r²SCAN gives monoclinic ScSbO$_{4}$ (space group No. 14) a ρ$_{calc}$ of 5.40 g/cc, an energy above the convex hull of competing phases of -85 meV atom⁻¹ and an E$_{coh}$ per atom of 5.55 eV atom⁻¹.

r²SCAN gives triclinic Y$_{2}$Zr$_{2}$O$_{7}$ (space group No. 2) a formation energy of -3.81 eV atom⁻¹. In the lab, Y2Zr2O7 (Fm-3m) shows a formation enthalpy of -985.18 kcal/mol (298 K).

DD-r²SCANH with spin-orbit coupling gives tetragonal Zn$_{2}$HfSe$_{4}$ (space group No. 82) a bandgap difference (lowest direct − fundamental, DD-r2SCANH) of 0.28 eV.

r²SCAN gives calcite-type GaBO3 (space group R-3c) (temperature: 300) a κ$_{L}$ along c at 300 K (r2SCAN-BTE) of 17.52 W/m·K.